{"compound": "BaCrSe2F", "space_group": "P21/m, #11", "method": "r²SCAN", "formation enthalpy [eV/atom]": -2.1}
{"compound": "ScTaP", "space_group": "Pnma, #62", "method": "r²SCAN", "ε_2 at 0.5 eV excluding the intraband (Drude) term": 23, "ε_2 at 0.75 eV excluding the intraband (Drude) term": 30, "ε_2 at 1 eV excluding the intraband (Drude) term": 26, "ε_2 at 1.25 eV excluding the intraband (Drude) term": 24, "ε_2 at 1.5 eV excluding the intraband (Drude) term": 22, "ε_2 at 2 eV excluding the intraband (Drude) term": 22}
{"compound": "MgAg8Au2", "space_group": "C2/m, #12", "method": "r²SCAN", "V/N [Å³ per atom]": 17}
{"compound": "Ag2RuF6", "space_group": "P42/mnm, #136", "method": "r²SCAN", "net magnetic moment μ [μB per atom]": 0.2}
{"compound": "Sr3CrSbO7", "space_group": "I4mm, #107", "method": "r²SCAN+U", "maximum sphere-projected spin moment [μB]": 2.36}
{"compound": "LaNiPdAs2", "space_group": "P4/nmm, #129", "method": "r²SCAN", "nearest-neighbour Ni–As distance [Å]": 2.37, "nearest-neighbour Pd–As distance [Å]": 2.59, "nearest-neighbour La–As distance [Å]": 3.20}
{"compound": "BaSrCa2Pt", "space_group": "P4/mmm, #123", "method": "r²SCAN", "reflection dip wavelength λ_dip [nm]": 530, "reflectance at the local minimum of the reflection spectrum [%]": 42}
{"compound": "Ba4MgSb3O12", "space_group": "Im-3m, #229", "method": "r²SCAN", "ε_2 at 0.5 eV excluding the intraband (Drude) term": 0.00, "ε_2 at 0.75 eV excluding the intraband (Drude) term": 0.20, "ε_2 at 1 eV excluding the intraband (Drude) term": 0.65, "ε_2 at 1.25 eV excluding the intraband (Drude) term": 0.30, "ε_2 at 1.5 eV excluding the intraband (Drude) term": 0.12, "ε_2 at 2 eV excluding the intraband (Drude) term": 0.06}
{"compound": "RbCuScBr6", "space_group": "P1, #1", "method": "r²SCAN+rVV10", "nearest-neighbour Cu–Br distance [Å]": 2.43, "nearest-neighbour Sc–Br distance [Å]": 2.52, "nearest-neighbour Rb–Br distance [Å]": 3.36}
{"compound": "CsRb2LiBr4", "space_group": "Cmcm", "method": "r²SCAN+rVV10", "V/N [Å³ per atom]": 38}
{"compound": "C14H13NO5", "space_group": "P-1, #2", "method": "r²SCAN+rVV10 shifted to the HSE06 gap", "long-wavelength refractive index": 1.78, "electronic contribution to the dielectric constant": 3.18, "RI at 589 nm": 1.84, "Δn(λ → ∞)": 0.387, "refractive-index anisotropy at 589 nm": 0.451, "Abbe value": 18}
{"compound": "Pb5I2F8", "space_group": "R3m, #160", "method": "r²SCAN+rVV10", "electron effective mass m* [m_0]": 1.70}
{"compound": "Zr2S", "space_group": "Pnnm", "method": "r²SCAN", "G [GPa]": 70.2, "Young's modulus [GPa]": 180, "Poisson ratio": 0.28, "density [g/cm3]": 6.36, "B [GPa]": 136, "Ranganathan–Ostoja-Starzewski anisotropy index": 0.45}
{"compound": "Li2BiSbSe4", "space_group": "P2/m, #10", "method": "r²SCAN", "electron effective mass m_e* along the b direction [m_0]": 0.16, "electron effective mass along [001] [m_0]": 0.17, "electron effective mass m* parallel to the reciprocal axis a* [m_0]": 0.89}
{"compound": "Y6Rh2AuTe3", "space_group": "C2/m, #12", "method": "r²SCAN+rVV10", "resistivity–mean free path product along the worst axis [×10⁻¹⁶ Ω m²]": 31.6}
{"compound": "ZrIr2Si2", "space_group": "I4/mmm, #139", "method": "r²SCAN", "Drude plasma frequency [eV]": 5.17, "root-mean-square Fermi velocity [×10⁵ m/s]": 7.12, "electrical resistivity times electron MFP [×10⁻¹⁶ Ω m²]": 13.5, "min. plasma freq. [eV]": 4.51, "highest plasma frequency ω_p in any direction [eV]": 6.28, "product of bulk resistivity and mean free path (ρ_0λ) along the optimal axis [×10⁻¹⁶ Ω m²]": 9.48}
{"compound": "Ba3Dy2O5Cl2", "space_group": "I4/mmm, #139", "method": "r²SCAN", "3p-projected electron count per Cl site in the occupied bands": 5.7, "occupied Cl 3p band center relative to the valence band maximum [eV]": -2.76}
{"compound": "Sc5Zr5Ge6", "space_group": "Amm2, #38", "method": "r²SCAN", "G [GPa]": 79.4, "Young's modulus [GPa]": 192, "Poisson ratio": 0.21, "density [g/cm3]": 5.88, "B [GPa]": 110, "Ranganathan–Ostoja-Starzewski anisotropy index": 0.11}
{"compound": "Ba3Hf2MoO9", "space_group": "C2/m, #12", "method": "r²SCAN+U", "mean Mo spin magnetic moment including the spin polarization it induces [μB]": 2}
{"compound": "TlAg2MnBr6", "space_group": "R3", "method": "HSE", "max abs(m) in Mn atomic spheres [μB]": 4.56, "max abs(m) in Ag atomic spheres [μB]": 0.13, "max abs(m) in Br atomic spheres [μB]": 0.12}
{"compound": "BaCoWO6", "space_group": "C2, #5", "method": "r²SCAN+U", "electron effective mass for density of states calculations [m_0]": 13, "effective conduction band density of states (300 K) [cm^-3]": 1.2e+21, "energy separation to the next conduction band of the same spin [eV]": 0.02, "hole effective mass m_h* [m_0]": 5.2, "hole DOS mass m_dh [m_0]": 4.2, "VB effective density of states at 300 K [cm^-3]": 2.1e+20}
{"compound": "Rb2HfSb2O6", "space_group": "C2/m, #12", "system": "121Sb Mössbauer spectrum", "method": "r²SCAN+rVV10", "Sb isomer shift δ (vs. InSb) [mm/s]": -0.31, "electric quadrupole interaction parameter eQV_zz for antimony [mm/s]": 14.71, "principal EFG component V_zz at the Sb site [×10²¹ V/m²]": -33.5, "η of the EFG at Sb": 0.00}
{"compound": "Zr3Pd3Zn2", "space_group": "P63/mcm", "method": "r²SCAN", "reflectance at 450 nm [%]": 52, "reflectance at 550 nm [%]": 58, "reflectance at 633 nm [%]": 58, "reflectance at 650 nm [%]": 57}
{"compound": "NaGdCu2F8", "space_group": "I422, #97", "method": "r²SCAN", "hull distance [meV atom⁻¹]": 0.0, "cohesive energy of the solid [eV/atom]": 4.56, "density [g/cm3]": 5.08}